bare (-111) surface of monoclinic ZrO2, surface Zr atom (bonded to 5 O, and to 2 F of the adsorbate; 0.7 Å below the adsorbate-free surface's top heavy atom; one of 2 alike) beside reacted F2 (split into 2 × F (on Zr)), coverage = 0.75/nm2 by r2SCAN ΔSCF on r2SCAN+rVV10 geometries (remark: its lab check passed, but had no case like this; other products may be lower; less sure for a transition metal in a compound) -> ΔBE(Zr 3d5/2) vs. the substrate peak 0.55 eV, Zr 3d5/2 core-level shift excluding final-state screening, relative to the same line of the substrate 0.42 eV, core-hole screening contribution to the Zr 3d5/2 BE shift relative to the substrate signal 0.13 eV